DFT results

Ca2Mg6Ge3 (P-62m, no. 189)
functional: r²SCAN
ε2^inter(0.5 eV): 40
ε2^inter(0.75 eV): 20
ε2^inter(1 eV): 8.6
ε2^inter(1.25 eV): 12
ε2^inter(1.5 eV): 22
ε2^inter(2 eV): 20

BaCaAuZn (Amm2, no. 38)
functional: r²SCAN
ε2^inter(0.5 eV): 68
ε2^inter(0.75 eV): 53
ε2^inter(1 eV): 33
ε2^inter(1.25 eV): 20
ε2^inter(1.5 eV): 13
ε2^inter(2 eV): 9.4

Zr6RhIn (R-3, no. 148)
functional: r²SCAN
ε2^inter(0.5 eV): 82
ε2^inter(0.75 eV): 59
ε2^inter(1 eV): 47
ε2^inter(1.25 eV): 37
ε2^inter(1.5 eV): 33
ε2^inter(2 eV): 24

RhPd2Be3 (P4/mmm, no. 123)
functional: r²SCAN
ε2^inter(3 eV): 12
ε2^inter(5 eV): 6.0